Simulation summary

Compound; Space group; Case; Functional; Remark; Result; lab value
Pd20AgAu3; I4/mmm; -; HSEsol; -; near-Fermi-level density of states (DOS, window half-width ≈ 0.4 eV) 0.973 states/eV per atom; -
ScAlO3; R-3; -; PBEsol; -; electron effective mass 3.70 m₀; -
Sr2AuAsO6; C2/m; -0.75% biaxial strain in the (010) plane; PBEsol; -; mean atomic volume 13 Å^3/atom; -
RbLiTeBr4Cl2; C2; -; r2SCAN; -; compression modulus 13 GPa; -
CdAsP; C2; -; SCAN; -; near-Fermi-level density of states (DOS, window half-width ≈ 0.2 eV) 0.278 states/eV per atom; -
Pt4Cu3; I4/mmm; -; PET-MAD-S 1.6 (machine-learned potential); -; "shear modulus (VRH average) 74.59 GPa; Young's modulus (Voigt–Reuss–Hill average) 198.9 GPa; c11 321.1 GPa; c12 126.5 GPa; c13 163.9 GPa; c33 243.7 GPa"; -
CsRbBr2I4; R-3m; -; r2SCAN; -; "c13 0.49 GPa; c33 33.92 GPa; c44 2.30 GPa; Poisson's ratio ν_H in the Hill approximation 0.326; longitudinal wave velocity of the polycrystalline aggregate 1.827 km/s; polycrystalline transverse sound velocity 0.928 km/s"; -
Co2PtTiSi2; P-4m2; -; r2SCAN; -; ΔH_f -0.2 eV/atom; -
Co7Ni2Cu; P3m1; -3.6% uniaxial strain along [0001], other dimensions held; PBEsol; -; "near-Fermi-level density of states (DOS, window half-width ≈ 0.2 eV) 0.844 states/eV per atom; electron spin polarization in an energy window around E_F -60.85 %; maximum site-projected spin moment 1.564 Bohr magnetons; E_strain 19.64 meV/atom; σ (uniaxial, tension positive) -17.58 GPa"; -
TaNbVN3; P3m1; +1.5% biaxial strain in the (0001) plane; WC; -; calculated VBM–CBM gap 0.0 eV; -
Fe8Li3ZnGe4; I4/mmm; -; PBEsol; -; "c44 72.72 GPa; maximum site-projected spin moment 1.840 Bohr magnetons"; -
LaLuAsBi; R3m; +3% biaxial strain in the (0001) plane; PBEsol; -; mean atomic volume 29 Å^3/atom; -
PbSi4C7; Amm2; -; LDA; doubtful; near-Fermi-level density of states (DOS, window half-width ≈ 0.4 eV) 0.305 states/eV per atom; -
MgLuCu2; Amm2; -; r2SCAN; -; "near-Fermi-level density of states (DOS, window half-width ≈ 0.2 eV) 0.553 states/eV per atom; Fermi velocity averaged over the Fermi surface 5.239 10⁵ m/s; energy relative to the Fm-3m phase 24.82 meV/atom"; -
Cu2CrSe4; Aem2; -; HSE06; -; calculated VBM–CBM gap 0.0 eV; -
LuScO3; R3m; -; LDA; -; calculated min. direct gap 3.279 eV; -
In8P3Sb5; Cm; Cm order with 29% unlike pairs; HSE06; -; calculated min. direct gap 0.343 eV; -
Fe13Co2; C2/m; -; r2SCAN; -; net magnetization 2.5 μB/atom; -
ScNb2O6; P21/c; -; MACE-MPA-0 (machine-learned potential); -; compression modulus 153 GPa; -
CdTiO3; Pnma; -; r2SCAN; -; "strong-absorption onset (α = 10 μm⁻¹) 3.001 eV; R at 589 nm 21.56 %; n(589 nm) 2.734; optical constant k at λ = 589 nm 0.000; n(193 nm) 1.783; optical constant k at λ = 193 nm 1.176"; -
AuIn2; Fm-3m; +3% biaxial strain in the (110) plane; r2SCAN; -; "density 9.691 g/cm^3; nearest-neighbor distance averaged over all atoms 2.852 Å; shortest In–neighbor distance in the first coordination shell 2.852 Å; maximum first-shell bond length around indium 2.901 Å; perpendicular strain ε_⊥ along the (110) normal -3.052 %"; unstrained AuIn2 (Fm-3m): density 10.3 g/cm³
EuTaSe4; C2/c; -; PBEsol; -; ΔH_f -1.0 eV/atom; -
Mg4Pt2PdAg; R-3m; -; HISS; -; near-Fermi-level density of states (DOS, window half-width ≈ 0.2 eV) 0.261 states/eV per atom; -
MgCdCo2Te4; I-4m2; -; HSE06; doubtful: it includes the strain energy of another functional's geometry; ΔH_f -0.4 eV/atom; -